Calculated properties

hexagonal AlInN<sub>2</sub> (P-6m2) by r2SCAN0 -> calculated bandgap energy 2.71 eV [experiment: Al0.5In0.5N (alloy, wurtzite, P63mc): optical gap 2.56 eV (film, sputtered on sapphire, degenerate n-type 10^20-10^21 cm-3, Burstein-Moss shifted)]
trigonal GeSi<sub>5</sub> (P3m1) by WC -> calculated bandgap energy 0.44 eV
LiCd5O3F5 (R3m), +0.5% biaxial strain in the (0001) plane by DFT-PBEsol -> calculated bandgap energy 0.81 eV
rhombohedral RuCdP<sub>2</sub> (R3m) by DFT-r2SCAN -> calculated bandgap energy 0.00 eV
rhombohedral GaInO<sub>3</sub> (R32), +3% [0001]/[1-100] shear strain by HSE06@PBE (remark: doubtful: the step to a band edge, which was taken from another method's bands, may not hold here) -> calculated bandgap energy 2.92 eV [experiment: unstrained GaInO3 (β-Ga2O3 type, C2/m): band gap 3.3 eV (approximate)]
monoclinic SnSiO<sub>4</sub> (P2), at 3 gigapascals by HSE06@PBE -> calculated bandgap energy 3.85 eV
orthorhombic PdPtMn<sub>2</sub> (Pmmm), +3.6% strain applied along the [100] axis by DFT (LDA) -> calculated bandgap energy 0.00 eV
orthorhombic AlGaNAs (Pmm2), +0.75% equibiaxial strain in (001) by DFT-PBE -> calculated bandgap energy 0.00 eV